r2SCAN+D4 run on GeSi4H2 (P-3m1, no. 164) finished: bulk modulus = 35 GPa
r²SCAN run on BaThS2 (R-3m, no. 166) finished: density = 6.63 g/cm³, energy above competing phases = 88 meV/atom, cohesive energy = 5.62 eV/atom, states at Fermi level = 0.53 per eV per atom
r2SCAN+rVV10 run on BiRuO3(SeO4) (P-3) finished: volume = 14.4 Å³ per atom
r²SCAN run on PdAu3S4 (Cmmm) finished: volume = 21.2 Å³ per atom
the study of a defect (r2SCAN+rVV10, against HSE06's band edges) run on Ag2CdGeS4 (Pmn21), Pd on Ag's site finished: defect's formation energy in mid-gap, under the growth that favours it = 1.12 eV
HSE06 run on TlSc5O8 (C2/m) finished: calculated band gap = 3.29 eV
PBEsol run on Zr6Sn2C (Fm-3m, no. 225) finished: volume = 19.9 Å³ per atom
HSE06 with spin-orbit coupling run on RbCu2I3 (Cmcm, no. 63) finished: calculated band gap = 3.30 eV